DFT results

chalcopyrite ZnSiP2 (space group I-42d), Bi substituting for Si, 1 in 8 | TM (remark: doubtful: it includes the strain energy of another functional's geometry) | substitution energy 2.49 eV
FeNi14Si (space group P4/mmm, tetragonal), neutral interstitial C (C_i), cell size N_atoms = 32 | r²SCAN+rVV10 | N(E) within ~0.4 eV of E_F 0.909 states/eV per atom | spin polarisation near the Fermi level -57.26 % | total magnetic moment per cell 20.21 μB | largest local magnetic moment (spin contribution) 3.128 μB
CaPbHf2O6 (space group Imm2), neutral O vacancy (site 1 of 3), 40-atom cell, from the pure elements | SevenNet-l3i5 (machine-learned potential) | defect formation energy 6.47 eV
Hf2Pt9Bi (space group P4/mmm, tetragonal), neutral Hf monovacancy (VHf), cell size N_atoms = 24 | PBEsol | N(E) within ~0.4 eV of E_F 0.539 states/eV per atom
Ac2CoSnO6 (space group C2/m, monoclinic), Al replacing Co (AlCo), 1 out of 4 | r²SCAN+rVV10 (remark: not the ground state) | total magnetic moment per cell 8 μB | largest local magnetic moment (spin contribution) 2.423 μB
La2YGaN (space group P4/mmm), neutral La vacancy, 30-atom cell | BEEF-vdW | N(E) within ~0.4 eV of E_F 0.630 states/eV per atom
Sn2GeSi (space group I-42d, tetragonal), neutral Ge antisite on the Sn site (GeSn), cell size N_atoms = 32 | r2SCAN | calculated energy of the lowest unoccupied state relative to the highest occupied state 0.173 eV
Ta2Pt9In (space group P4/mmm), neutral Pt vacancy (site 2 of 4), 24-atom cell | r2SCAN | N(E) within ~0.4 eV of E_F 0.530 states/eV per atom